Simulation summary

| Formula | Space group | Functional | Remark | Energy of mixing from HfSiO4 and HfGeO4 in the Fmmm structure [meV/atom] |
|---|---|---|---|---|
| Hf2SiGeO8 | Fmm2 | MACE-MPA-0 (machine-learned potential) | doubtful: the cell and its end members may not have kept one structure | -1.278 |